r2SCAN with HSE06 band edges run on Be/Ga2AsSb(110) contact (remark: this method failed a lab check: a barrier's change between two contacts on one III–V crystal; this method failed a lab check: a barrier's change between two nitrides or other such compounds on Si or Ge) finished: electron barrier = -0.21 eV, hole barrier = 0.63 eV
r2SCAN meta-GGA run on crystalline RuZn gate on HfO2, with 7 O/nm² at the interface (remark: a learned potential made the glass; this method failed its lab check) finished: effective work function = 5.101 eV